Computed values

gaseous ZrI(OMe)3 by PBE0-D3(BJ) => coordination bond length Zr-I, central atom to ligand 2.777 Å, coordination bond length Zr-O, central atom to ligand 1.902 Å, IAO charge on the central Zr 1.46 e, QTAIM charge on the central Zr 2.52 e
hydroxylated α-quartz SiO2(0001) (9.7 geminal silanols/nm²), etch step (*O)2SiF(OH) + HCl(g) → (*O)2SiClF + H2O(g) (HCl replacing OH), 1.44 nm² cell by transition-state theory on HSE06-D3(BJ)//r2SCAN+rVV10 (remark: r2SCAN+rVV10 missed its lab check on barriers) => log₁₀ of the barrier-crossing rate (s⁻¹ per free site) from the gas phase at 25 °C and 1 Torr -14.4, log₁₀ of the barrier-crossing rate (s⁻¹ per free site) from the gas phase at 250 °C and 1 Torr -7.5, log₁₀ of the barrier-crossing rate (s⁻¹ per free site) from the gas phase at 600 °C and 1 Torr -3.7, log10 of the rate constant in s⁻¹ for passage from the adsorbed state through the TS at 25 °C -9.2, log10 of the rate constant in s⁻¹ for passage from the adsorbed state through the TS at 250 °C -0.3, log10 of the rate constant in s⁻¹ for passage from the adsorbed state through the TS at 600 °C 4.4
gaseous GaCl3(thf)⁺, doublet, cation of: trichloro(tetrahydrofuran)gallium by ωB97X-D3(BJ) => stockholder (Hirshfeld) charge on Ga 0.53 e, lowest Cl Hirshfeld atomic charge -0.11 e, highest Hirshfeld charge on any Cl atom 0.06 e, Hirshfeld charge on the tetrahydrofuran ligand 0.46 e, Hirshfeld spin on Ga 0.01, least positive Hirshfeld spin population of any chlorine atom 0.00
O-site vacancy in amorphous quaternary In–Ga–Zn–O, In:Ga:Zn = 2:1:2, 161-atom sample no. 7 by DD-PBE0 + transition-state theory with r2SCAN prefactors (remark: a learned potential made the glass; not checked against measurements; the highest saddle's energy is only estimated) => log10 of the defect diffusion coefficient in cm²/s at 100 °C, with the Fermi level at the CBM and trapping at charge 0 -24.1, log10 of the defect diffusion coefficient in cm²/s at 200 °C, with the Fermi level at the CBM and trapping at charge 0 -18.9, log10 of the defect diffusion coefficient in cm²/s at 300 °C, with the Fermi level at the CBM and trapping at charge 0 -15.6, log10 of the defect diffusion coefficient in cm²/s at 400 °C, with the Fermi level at the CBM and trapping at charge 0 -13.2
the reaction cyclo[C(CC)CCH(O)CHCHCH]* → cyclo[C(CC)CCH(O)CCHCH]* + H* on Mo(111) by harmonic transition-state theory on optB88-vdW//rev-vdW-DF2 (remark: the same calculation in rev-vdW-DF2 missed its lab check on barriers) => 200 °C forward rate constant, log10(k/s⁻¹) -0.6, 300 °C forward rate constant, log10(k/s⁻¹) 1.9, 400 °C forward rate constant, log10(k/s⁻¹) 3.6, common logarithm of the rate constant of the back reaction in s⁻¹ per site, at 300 °C and unit coverages 3.8
HZO (#7), Pt hopping between interstitial positions, an ordered alloy, path: the lowest for long-range travel along one line, charge +2 by HSE06 (remark: not checked against measurements) => activation barrier for hopping 2.31 eV
amorphous Al3O3N, reaction Al-N + H2O → Al-OH + H-N of one molecule with one Al-N bond, at one 1.87 Å bond picked for a low transition state, with the attacked Al bonded to 2 O and 2 N, and the leaving N to 4 Al at angles of 82°, 110° and 156° to the bond by r2SCAN on r2SCAN+rVV10 geometries (remark: barely checked against measurements; a learned potential made the glass; probably about 0.2 eV too low, to judge by coupled cluster on molecules; the search is unsure in glasses with a metal) => transition state energy ETS (referenced to the free gas and pristine glass) 0.54 eV
wurtzite GaN with 8.33% Mg and 8.33% Sn on the cation sublattice, stress-free, one quasi-random Ga40Mg4Sn4N48 cell, single domain by PBEsol (remark: not checked against measurements) => stiffness matrix element C11 314 GPa, stiffness matrix element C12 122 GPa, stiffness matrix element C13 92 GPa, stiffness matrix element C33 332 GPa, stiffness matrix element C44 82 GPa